At the DFT-r2SCAN level, tetragonal niobium molybdenum silicide NbMoSi4 in P4/mmm shows a G-modulus of 169 GPa and an elastic modulus (E) of 395 GPa.